Computed values

compound; symmetry; case; theory; remark; result
H⁺ release by CH4N5⁺ in water to form its conjugate base CH3N5; -; ligand, in any protonation state: 5-aminotetrazolate; ωB97M-V/SMD//B3LYP-D4 with no outer waters and a literature proton hydration energy; "this method missed its lab check; the method's mean absolute error on like measurements is 3.0 log units"; "acid dissociation exponent at 25 °C -3.5; standard reaction Gibbs energy at 25 °C -20.2 kJ/mol"
gaseous RuCl(CO)3⁻; -; singlet, anion of: tricarbonylchlororuthenium; ωB97X-D3(BJ); -; maximum bond angle θ(C-Ru-Cl) 169 deg
formation of Si(NH2)(NHSiH3)2(OP(O)(OH)2) and SiH3(NH2) from Si(NH2)(NHSiH3)3 and H3PO4 in water; -; purely implicit solvation in pure water, undissociated molecules at 1 M; DLPNO-CCSD(T)/CBS//B3LYP-D4 plus ωB97M-V/SMD solvation; checked against only a few measurements; Gibbs free energy of reaction at 25 °C -60.9 kJ/mol
tetragonal zirconia; -; sodium substituting for zirconium; r²SCAN with HSE06 band edges; "a charge may not be stable; the host's gap may be too narrow; the carriers probably lie mostly on the host's atoms"; "(−3/−1) defect level above the top of the valence band 1.50 eV; (−3/−1) defect level below the bottom of the conduction band 4.20 eV"
InSb (indium antimonide); F-43m; Tl_In at the ISF on the (111) plane, net charge 0 e; r²SCAN (VASP); -; relaxation volume at a bulk-like site far from the fault plane 3.3 Å^3
Li + Sc system (two neutral atoms in free space); -; CM-frame energies, classical scattering off the repulsive wall of the lowest electronic state found; scalar-relativistic LDA; not checked against measurements; "MTCS at 100 eV 1.62 Å²; MTCS at 300 eV 0.751 Å²; MTCS at 1000 eV 0.291 Å²; MTCS at 3000 eV 0.0996 Å²"
Ir(111), with a quarter layer of O in fcc hollows (2×2); -; "C atom (in C6H14NSi; bonded to H, N and 2 C; one of 2 alike) of reacted SiH3(NiPr2) (split into C6H14NSi (on Ir and O), 2 × H (on Ir) and OH (with O from the slab, with no bond to the surface)), coverage 0.98 per nm²"; r²SCAN ΔSCF on r²SCAN+rVV10 geometries; "not checked against measurements; other products may be lower"; "core-level C 1s binding-energy shift (relative to C bonded to H, N and 2 C in gaseous SiH3(NiPr2), after adding the adsorbate-free surface's work function) -1.06 eV; initial-state part of the C 1s shift (relative to C bonded to H, N and 2 C in gaseous SiH3(NiPr2), after adding the adsorbate-free surface's work function) 0.84 eV; final-state (screening) part of the C 1s shift (relative to C bonded to H, N and 2 C in gaseous SiH3(NiPr2), after adding the adsorbate-free surface's work function) -1.90 eV"
amorphous In-Ga-Zn oxide (In:Ga:Zn = 2:1:1); -; "In atom (bonded to 5 O; to 6 O without the defect; 3.68 Å from the defect) at an O vacancy holding two H (charge +2; as one H on metal and a hydroxyl; the missing O was bonded to 1 In, 1 Ga and 1 Zn; nearest metals Ga at 1.8 Å, Zn at 2.1 Å, In at 2.1 Å, Ga at 3.0 Å and Zn at 3.6 Å)"; HSE06 on r²SCAN geometries; "such values missed their lab check, which had only other elements; a learned potential made the glass; includes a lasting rearrangement of the glass"; ¹¹⁵In C_Q -233 MHz